compound & space group & case & functional & result \\
\hline
AlN & P63mc & wurtzite structure, under a constant hydrostatic pressure of 4 GPa, in tension along [2-1-10], other stresses relaxed, stress and strain counted from the hydrostatic state & DFT-r2SCAN & transverse strain along [0001] at 1% tensile strain -0.2 %; transverse strain along [0001] at 2.5% tensile strain -0.5 %; transverse strain along [0001] at 5% tensile strain -1.2 %; transverse strain along [0001] at 7.5% tensile strain -1.9 %; transverse strain along [0001] at 10% tensile strain -2.7 %; transverse strain along [0001] at 12.5% tensile strain -3.6 % \\
hexagonal silicon carbide (SiC) & P6$_3$mc & 4H, uniaxial tensile stress along [10-10] & DFT-r2SCAN & ε$_{trans}$ (⊥ load, ⊥ [-12-10]) at ε$_{axial}$ = +1% -0.1 %; ε$_{trans}$ (⊥ load, ⊥ [-12-10]) at ε$_{axial}$ = +2.5% -0.2 %; ε$_{trans}$ (⊥ load, ⊥ [-12-10]) at ε$_{axial}$ = +5% -0.4 %; ε$_{trans}$ (⊥ load, ⊥ [-12-10]) at ε$_{axial}$ = +7.5% -0.6 %; ε$_{trans}$ (⊥ load, ⊥ [-12-10]) at ε$_{axial}$ = +10% -0.8 %; ε$_{trans}$ (⊥ load, ⊥ [-12-10]) at ε$_{axial}$ = +12.5% -0.9 % \\
hexagonal silicon nitride (Si$_3$N$_4$) & P6$_3$/m & β-Si$_3$N$_4$ prototype, stretched along [2-1-10] with all other strains free to relax & DFT-r2SCAN & ε$_{trans}$ (⊥ load, ⊥ [0001]) at ε$_{axial}$ = +15% -5.9 %; ε$_{trans}$ (⊥ load, ⊥ [0001]) at ε$_{axial}$ = +17.5% -6.7 %; ε$_{trans}$ (⊥ load, ⊥ [0001]) at ε$_{axial}$ = +20% -7.5 %; ε$_{trans}$ (⊥ load, ⊥ [0001]) at ε$_{axial}$ = +21.6% -8.0 %; ε$_{trans}$ (⊥ load, ⊥ [0001]) at ε$_{axial}$ = +22.5% -8.3 %; ε$_{trans}$ (⊥ load, ⊥ [0001]) at ε$_{axial}$ = +23.1% -7.8 % \\
Ge & Fd-3m & in compression along [111], other stresses relaxed & DFT-r2SCAN & ε$_{trans}$ (⊥ load, ⊥ [1-10]) at ε$_{axial}$ = −12% 2.9 %; ε$_{trans}$ (⊥ load, ⊥ [1-10]) at ε$_{axial}$ = −14% 3.7 %; ε$_{trans}$ (⊥ load, ⊥ [1-10]) at ε$_{axial}$ = −16% 4.4 %; ε$_{trans}$ (⊥ load, ⊥ [1-10]) at ε$_{axial}$ = −17.4% 5.0 %; ε$_{trans}$ (⊥ load, ⊥ [1-10]) at ε$_{axial}$ = −18% 5.3 %; ε$_{trans}$ (⊥ load, ⊥ [1-10]) at ε$_{axial}$ = −19% 5.9 % \\